DFT results

A sheet of MnP2SnSe5S was studied in DFT (r2SCAN) (remark: doubtful: it includes the strain energy of another functional's geometry), where its energy of mixing from MnP2SnS6 and MnP2SnSe6 as such sheets equals 1.435 meV/atom.